Calculated properties

RbHgBr3 [Pm-3m] by TPSS → density of electronic states g(E) within roughly 0.2 eV on either side of the Fermi level 0.127 states/eV per atom
GeSiCSn [No. 156] by DFT (PBEsol) → density of electronic states g(E) within roughly 0.2 eV on either side of the Fermi level 0.073 states/eV per atom